{"formula": "FeCo2Ga3", "sg": "P4/mmm", "case": "+1% biaxial strain in the (001) plane", "xc": "r2SCAN", "net spin moment [μB per atom]": 0.45}
{"formula": "KMnOSe", "sg": "P4/nmm, #129", "xc": "r2SCAN", "remark": "not the ground state", "net spin moment [μB per atom]": 1.00}